DFT results

When a nearest-neighbor La$_{\mathrm{Hf}}$–La$_{\mathrm{Hf}}$ pair in ferroelectric orthorhombic hafnium oxide (charge -1, spin 1/2, about C1 symmetry, nucleus: O with 2 Hf at 1.99 to 2.13 Å, 1 O at 2.25 Å and 1 La at 2.58 Å, 2.25 Å from the atom with the most spin) is calculated with r²SCAN on HSE06 geometries (remark: this charge is never the stable one; the defect's images may have set the spin's place; the electron may be partly the host's own; in a test radical the isotropic part was over 25% off the all-electron value), the isotropic ¹⁷O hyperfine coupling a is -65.9 MHz and the axial ¹⁷O hyperfine coupling b (A∥ = a + 2b) is -65.2 MHz.